DFT results

Crystal & Space group & System & Functional & Result & expt. \\
\hline
NbO₂ (niobium dioxide) & Fm3̄m, No. 225 & at 6 gigapascals & r2SCAN meta-GGA & cell parameter a 4.938 angstrom; volumetric mass density 6.889 g cm⁻³; avg. NN distance rNN 2.138 angstrom; shortest interatomic distance involving Nb 2.138 angstrom & NbO2 (tetragonal, I41/a) at ambient pressure: density = 5.9 g/cm³ (theoretical density) \\
LiCaCoF₆ & Cc, No. 9 & - & r2SCAN meta-GGA & highest spin magnetic moment among all atomic sites 3.250 μ_B & - \\
GeC3O8 & C2 & +1% uniaxial strain along [100] & CHGNet 0.3.0+D3(BJ) (machine-learned potential) & E_strain 0.208 meV atom⁻¹; longitudinal stress in uniaxial tension (+) or compression (−) 0.819 GPa & - \\
HfV₄C₃ & P6₃/mmc, No. 194 & [0001] axis strained uniaxially by +2% & r2SCAN meta-GGA & strain averaged over the two transverse directions -0.387 % & - \\